Calculations on MnF2 (Pbcn) with r²SCAN+U yield a D$_{calc}$ of 3.99 g cm⁻³ and an energy above the convex hull of competing phases of -225 meV atom⁻¹. Experimentally, it has a density of 3.99 g/cm³ (orthorhombic high-pressure phase (II), X-ray density, X-ray diffraction). With r²SCAN+U, we obtain for FeCrO4 (I41md) a D$_{calc}$ of 4.92 g cm⁻³ and a D(E$_{F}$) of 0.21 per eV per atom. With r²SCAN+U, we obtain for Rb$_{2}$MnCl$_{6}$ (Fm-3m) a D$_{calc}$ of 2.98 g cm⁻³ and an energy above the convex hull of competing phases of -30 meV atom⁻¹. With r2SCAN, we obtain for Ta$_{2}$H (ditantalum hydride) (P-3m1) a D$_{calc}$ of 15.59 g cm⁻³, an energy above the convex hull of competing phases of 256 meV atom⁻¹, a crystal binding energy relative to isolated atoms of 6.02 eV/atom and a D(E$_{F}$) of 0.69 per eV per atom. With r²SCAN+rVV10, we obtain for NaMoOCl5 (P1) a D$_{calc}$ of 2.66 g cm⁻³, an energy above the convex hull of competing phases of 69 meV atom⁻¹ and a crystal binding energy relative to isolated atoms of 3.52 eV/atom. With r2SCAN, we obtain for ThMoPd$_{6}$ (P6$_{3}$/mmc) a D$_{calc}$ of 11.94 g cm⁻³, a crystal binding energy relative to isolated atoms of 4.96 eV/atom and a D(E$_{F}$) of 0.451 per eV per atom. Calculations on K$_{4}$Cr$_{3}$O$_{6}$Cl$_{7}$ (P-1) with r2SCAN yield a D$_{calc}$ of 1.66 g cm⁻³ and a crystal binding energy relative to isolated atoms of 3.85 eV/atom. Calculations on Li$_{3}$Co$_{2}$(PO$_{4}$)(P$_{2}$O$_{7}$) (P1) with r²SCAN+U yield a D$_{calc}$ of 3.02 g cm⁻³ and an energy above the convex hull of competing phases of 29 meV atom⁻¹.